First-principles data

isotropic Eliashberg theory in PBEsol, with spin-orbit coupling gives Tl$_2$Hg$_2$K in I4/mmm a T$_c$ (iso. Eliashberg, w/ SOC) of 3.3 K.
isotropic Eliashberg theory in PBEsol, with spin-orbit coupling gives B2 thorium monotelluride a T$_c$ (iso. Eliashberg, w/ SOC) of 0.0 K.
isotropic Eliashberg theory in PBEsol, with spin-orbit coupling gives TiAl3-type TlPd$_3$ in I4/mmm a T$_c$ (iso. Eliashberg, w/ SOC) of 0.0 K.
isotropic Eliashberg theory in PBEsol, with spin-orbit coupling predicts that ThPo in Pm$\bar{3}$m has a T$_c$ (iso. Eliashberg, w/ SOC) of 0.0 K.
isotropic Eliashberg theory in PBEsol, with spin-orbit coupling predicts that ThIr2Ge2 in P4/nmm has a T$_c$ (iso. Eliashberg, w/ SOC) of 1.3 K.